PBEsol run on IrCo, film, in (010) orientation,, ~8 Å thick ({0001} of the parent hexagonal lattice), outermost Co replaced by Ru (remark: doubtful) finished: electronic density of states near the Fermi level (within about 0.2 eV) = 1.320 states/eV per atom, maximum spin magnetic moment on a single atom = 0.717 μB
SCAN+rVV10 run on MgScGa(10-10) surface (space group P6_3/mmc, #194), thickness t = 16.4 Å finished: electronic density of states near the Fermi level (within about 0.2 eV) = 0.664 states/eV per atom
rev-vdW-DF2 run on NiAs-type cobalt(II) sulfide(10-10) surface (space group P6_3/mmc, #194), thickness t = 8.6 Å finished: electronic density of states near the Fermi level (within about 0.2 eV) = 0.974 states/eV per atom
r2SCAN run on RhCo4Al5 (space group P4/mmm) finished: electronic density of states near the Fermi level (within about 0.2 eV) = 0.423 states/eV per atom